DFT results

With r2SCAN+rVV10, we obtain for MgGa2S4 in I-42m a highest vibration at Γ, without the longitudinal shift of 366 cm⁻¹, a frequency of the strongest Raman line of 227 cm⁻¹, a scattering efficiency of the strongest Raman line above 50 cm⁻¹ of 759.5 10⁻⁹ per cm and steradian, a scattering efficiency of all the Raman lines above 50 cm⁻¹, longitudinal ones aside of 1425.9 10⁻⁹ per cm and steradian and a share of the strongest Raman line in the area of all above 50 cm⁻¹, longitudinal ones aside of 53 %.
Calculations on Cs2MgBr4 in Fd-3m with DFT (r2SCAN) yield a highest vibration at Γ, without the longitudinal shift of 281 cm⁻¹, a frequency of the strongest Raman line of 58 cm⁻¹, a scattering efficiency of the strongest Raman line above 50 cm⁻¹ of 66.4 10⁻⁹ per cm and steradian, a scattering efficiency of all the Raman lines above 50 cm⁻¹, longitudinal ones aside of 89.2 10⁻⁹ per cm and steradian and a share of the strongest Raman line in the spectrum's area of 74 %.
With DFT (r2SCAN), we obtain for Ag1 Lu2 Na1 O4 in P-3m1 a highest vibration at Γ, without the longitudinal shift of 628 cm⁻¹, a frequency of the strongest Raman line of 615 cm⁻¹, a scattering efficiency of the strongest Raman line above 50 cm⁻¹ of 118.9 10⁻⁹ per cm and steradian, a scattering efficiency of all the Raman lines above 50 cm⁻¹, longitudinal ones aside of 248.1 10⁻⁹ per cm and steradian and a share of the strongest Raman line in the area of all above 50 cm⁻¹, longitudinal ones aside of 48 %.
Calculations on La(CN2)F in P63/mmc with DFT (r2SCAN) yield a highest vibration at Γ, without the longitudinal shift of 2182 cm⁻¹, a strongest Raman line between 120 and 400 cm⁻¹ of 190 cm⁻¹, a scattering efficiency of the strongest Raman line between 120 and 400 cm⁻¹ of 1053.3 10⁻⁹ per cm and steradian, a scattering efficiency of all the Raman lines between 120 and 400 cm⁻¹, longitudinal ones aside of 1095.4 10⁻⁹ per cm and steradian and a share of the strongest Raman line between 120 and 400 cm⁻¹ in the spectrum's area of 88 %.